* Ru11Si5 [Pm-3m]: MS-PBEl (remark: doubtful: it includes the strain energy of another functional's geometry) formation energy per atom -0.18 eV/atom
* TiPtAl2 [P4/mmm]: PET-OMat-S (machine-learned potential) formation energy per atom -0.69 eV/atom
* ScCr5 [C2/m]: MACE-MPA-0 (machine-learned potential) formation energy per atom 0.23 eV/atom
* ZrGeO4 [I-4m2]: RPA@r2SCAN formation energy per atom -2.61 eV/atom
* Sc3IrRhGa [I4/mmm]: GAM formation energy per atom -0.77 eV/atom
* La2Sn2Ge [Cmcm]: BLYP (remark: doubtful: it includes the strain energy of another functional's geometry) formation energy per atom -0.52 eV/atom
* Y4HfN5 [I4/m]: BEEF-vdW formation energy per atom -1.74 eV/atom
* Ba4CuAgSc2O8 [I4/mmm]: SOGGA (remark: doubtful: it includes the strain energy of another functional's geometry) formation energy per atom -1.94 eV/atom